Computed values

r2SCAN predicts that TaSi2 in P6222 (C40 structure, in tension along [0001], other stresses relaxed) (remark: not checked against measurements; approximate; only a few wavevectors were tested) has a Cauchy stress at the first lattice instability (soft-phonon type) of 36.5 GPa and a relative elongation ΔL/L0 at the first loss of stability of 15.8 %.
r2SCAN predicts that TiAl (titanium monoaluminide) in P4/mmm (L1₀ lattice, sheared in the [110] direction on the (001) plane, remaining stresses relaxed) (remark: not checked against measurements; run without spin, though a magnetic state lies lower at the highest stress; approximate; only a few wavevectors were tested) has a Cauchy stress at the first lattice instability (soft-phonon type) of 17.1 GPa and an engineering shear strain at the onset of instability of 18.8 %.
r2SCAN predicts that NiAl (nickel monoaluminide) in Pm-3m ((110)[001] shear at a constant hydrostatic pressure of 4 GPa, other stress components relaxed, stress and strain relative to the hydrostatic state) (remark: not checked against measurements; approximate; only a few wavevectors were tested) has a Cauchy stress at the first lattice instability (soft-phonon type) of 19.3 GPa and an engineering shear strain at the onset of instability of 19.0 %.